First-principles data

amorphous indium gallium zinc oxide with an atomic ratio of In:Ga:Zn = 1:2:1, In atom (bonded to 5 O; 3.93 Å from the defect) at interstitial H (charge +1; as a hydroxyl; nearest metals Ga at 2.5 Å, Ga at 2.5 Å, Zn at 2.9 Å, In at 3.0 Å and In at 3.9 Å) / HSE06 on r2SCAN geometries (remark: such values missed their lab check, which had only other elements; a learned potential made the glass; the sign means little, as η is near 1) / ¹¹⁵In NMR quadrupolar coupling parameter C_Q: -156 MHz
sodium chloride (Fm-3m, no. 225), sheared along [11-2] on (111), cell otherwise free to relax / r2SCAN / volume strain ε_V under 21% applied shear strain: 4.0 % / volume strain ε_V under 24.5% applied shear strain: 5.4 %